tetragonal HZO [#115], -1.2% (001) biaxial strain | PET-OMat-S (machine-learned potential) | V/N: 11.2 Å3/atom
monoclinic Sn5S6 [#12] | PBEsol | unit-cell edge length a: 6.861 Å | b lattice parameter: 11.81 Å | c-axis length: 6.864 Å | volumetric mass density: 4.954 g/cm3 | mean distance to the closest neighbouring atom: 2.725 Å | conventional-cell β: 108.7 °